Calculated properties

Formula  Case  Theory  Upward displacement of the H atom at 1.77 fs [Å]  Upward displacement of the H atom at 4.14 fs [Å]  Upward displacement of the H atom at 8.88 fs [Å]  Upward displacement of the H atom at 15.84 fs [Å]  Upward displacement of the H atom at 24.07 fs [Å]  Upward displacement of the H atom at 31.26 fs [Å]
(0001)-oriented beta-Si3N4 with 6.0 OH plus 6.0 NH per nm² of surface  recoil ejection of H from the surface, 5.403 eV H recoil perpendicular to and away from the surface, site 0.69 Å below the outermost atom, 1 H–N surface bond, cell area 1.50 nm², 0 K, one run  r2SCAN molecular dynamics  0.53  1.04  1.55  2.00  2.56  3.05